First-principles data

We ran HSE06 on r2SCAN geometries on a Ga atom (neighbours O at 1.80, 1.81 and 1.94 Å; nearest metal Zn at 2.89 Å; 1.78 Å from the defect) with the most spin in its sphere at an O vacancy holding one H (charge 0; as H on metal; the missing O was bonded to 2 Ga and 1 Zn; nearest metals Ga at 1.7 Å, Ga at 1.8 Å, Zn at 2.0 Å, Zn at 3.8 Å and In at 3.8 Å) in amorphous InGaZnO4 (remark: not checked against measurements; a learned potential made the glass; it may ionize in a larger cell; this method's Ga and In couplings were 30 to 70% too small in two measured radicals; the isotropic part lacks core polarization; this form is never the stable one in HSE06) and found that its isotropic hyperfine parameter for ⁶⁹Ga is 2182 MHz, its principal ⁶⁹Ga hyperfine coupling constant of smallest magnitude is 2105 MHz, its ⁶⁹Ga HFC tensor principal value of intermediate magnitude is 2108 MHz and its ⁶⁹Ga HFC tensor principal value of greatest magnitude is 2332 MHz.
We ran LAK on r2SCAN geometries on a Ga atom (neighbours O at 1.83, 1.85, 1.86 and 1.88 Å; nearest metal Ga at 3.02 Å; 4.72 Å from the defect) at an O vacancy holding one H (charge 0; as H on metal; the missing O was bonded to 2 Ga and 2 Zn; nearest metals Zn at 1.8 Å, Ga at 2.1 Å, Zn at 2.6 Å, Ga at 2.8 Å and Zn at 3.1 Å) in a-GaZnO (Ga:Zn = 1:1) (remark: not checked against measurements; a learned potential made the glass; it may ionize in a larger cell; the isotropic part lacks core polarization; this form is never the stable one in HSE06) and found that its isotropic hyperfine parameter for ⁶⁹Ga is 89.0 MHz, its principal ⁶⁹Ga hyperfine coupling constant of smallest magnitude is 87.0 MHz, its ⁶⁹Ga HFC tensor principal value of intermediate magnitude is 88.0 MHz and its ⁶⁹Ga HFC tensor principal value of greatest magnitude is 92.0 MHz.
We ran DFT-r2SCAN on a Ga atom (neighbours O at 1.82, 1.83, 1.88 and 1.96 Å; nearest metal Zn at 2.86 Å; 4.6 Å from the defect) at an O vacancy (charge +1; the missing O was bonded to 3 Ga; nearest metals Ga at 1.5 Å, Ga at 1.7 Å, Ga at 3.0 Å, Ga at 3.2 Å and Ga at 3.6 Å) in amorphous Ga-Zn oxide (Ga:Zn = 5:1) (remark: not checked against measurements; a learned potential made the glass; this method's Ga and In couplings were 30 to 70% too small in two measured radicals; the isotropic part lacks core polarization; this form is never the stable one in HSE06) and found that its isotropic hyperfine parameter for ⁶⁹Ga is 31.8 MHz, its principal ⁶⁹Ga hyperfine coupling constant of smallest magnitude is 28.3 MHz, its ⁶⁹Ga HFC tensor principal value of intermediate magnitude is 29.2 MHz and its ⁶⁹Ga HFC tensor principal value of greatest magnitude is 37.9 MHz.
When a Ga atom (neighbours O at 1.78, 1.80, 1.88 and 2.01 Å; nearest metal Ga at 2.80 Å; 2.1 Å from the defect) at an O vacancy (charge +1; the missing O was bonded to 3 Ga; nearest metals Ga at 2.1 Å, Ga at 2.5 Å, Ga at 2.6 Å, Zn at 2.7 Å and Ga at 3.5 Å) in amorphous In-Ga-Zn-O (In:Ga:Zn = 1:3:2) is calculated with HSE06 on r2SCAN geometries (remark: not checked against measurements; a learned potential made the glass; this method's Ga and In couplings were 30 to 70% too small in two measured radicals; the isotropic part lacks core polarization; this form is never the stable one in HSE06), the isotropic hyperfine parameter for ⁶⁹Ga is 93.0 MHz, the principal ⁶⁹Ga hyperfine coupling constant of smallest magnitude is 89.0 MHz, the ⁶⁹Ga HFC tensor principal value of intermediate magnitude is 90.0 MHz and the ⁶⁹Ga HFC tensor principal value of greatest magnitude is 102 MHz.